crystal  space group  system  method  remark  result
trigonal Al₂Ga₂Se₃S  #156  P(Se) (site 5 of 6), sublattice concentration 1/18  HSE  -  calculated largest energy gap near the Fermi level 0.858 eV; calculated gap between the highest occupied and lowest unoccupied levels 0.000 eV
monoclinic MoW₂S₆  #8  atomically thin sheet, 3-layer stack  HSE06@PBE  -  calculated E_g^dir 2.164 eV
chalcopyrite Ga2PAs  I-42d  -  r2SCAN+D3(BJ)-ATM  -  static relative permittivity 12.2
orthorhombic Ge₂SSe  #26  atomically thin sheet, 2-layer stack  optB86b-vdW  doubtful: it includes the strain energy of another functional's geometry  energy of cleavage 0.58 J m⁻²